Calculated properties

## PbGeO2 [Cm]
rev-vdW-DF2 results
ΔEf: -1.18 eV per atom

## Ta2LiRbO6 [No. 155], pressurized to 5 GPa
PBE0@PBE results
calculated lowest direct bandgap: 4.952 eV

## Hf2CaSrO6 [No. 44]
TASK results
calculated band gap: 5.58 eV

## δ-V2LiO5
AM05 results
ΔEf: -2.40 eV per atom

## NiCo3Si8 [No. 166], under biaxial strain of -2% in the (10-10) plane
PET-OMat-S (machine-learned potential) results
strain energy Es: 8.807 meV per atom
half-trace of the in-plane stress tensor (compression negative): -5.572 GPa

## CuPt-ordered Ga0.5Al0.5As, pressurized to 0.5 GPa
PBEsol results
remark: without LO-TO splitting
highest optical phonon frequency at Γ: 361 cm^-1

## SnGe2SiO8 [No. 6]
rigid-ion Morse (force field) results
wavenumber of the lowest-lying optical phonon at the Brillouin zone centre (negative if imaginary): -126.8 cm^-1

## rhombohedral Bi2Se3 [R-3m], -0.8% biaxial strain in the (0001) plane
GFN1-xTB (tight binding) results
wavenumber of the lowest-lying optical phonon at the Brillouin zone centre (negative if imaginary): 46.21 cm^-1

## B2PN [No. 115]
r2SCAN results
stiffness matrix element C13: 110.6 GPa
stiffness matrix element C33: 520.9 GPa
stiffness matrix element C44: 250.6 GPa

## NbTa2AsO10 [No. 38]
r2SCAN+D3(BJ) results
remark: doubtful: it includes the strain energy of another functional's geometry
ΔEf: -2.45 eV per atom

## Li4GeCS6 [No. 8]
PET-MAD-S 1.6 (machine-learned potential) results
Hill shear modulus: 11.26 GPa
modulus of elasticity (Hill average): 29.72 GPa
Poisson's ratio (Hill): 0.320
longitudinal sound velocity vl (polycrystalline): 4.485 km s⁻¹
polycrystalline transverse sound velocity: 2.308 km s⁻¹
θD from the mean sound velocity: 283.7 K

## CuIrLa2Sb4 [No. 115]
PET-OMat-S (machine-learned potential) results
remark: without LO-TO splitting
highest optical phonon frequency at Γ: 178 cm^-1